Computed values

formula  symmetry  system  theory  result
VZnScO₄  Imma, no. 74  F atom occupying an O lattice site (next to 2 Sc, 1 V and 1 Zn), 1 out of 16  r²SCAN  lattice constant a 5.899 Å; lattice constant b 6.180 Å; lattice constant c 8.651 Å; mean distance from the doped site to its 4 nearest neighbours 2.192 Å; change in volume per atom 1.188 %
A15 SnV₃  -  Mo atom occupying a Sn lattice site, 1 out of 8  r²SCAN  lattice constant a 4.919 Å; mean distance from the doped site to its 12 nearest neighbours 2.693 Å; change in volume per atom -0.954 %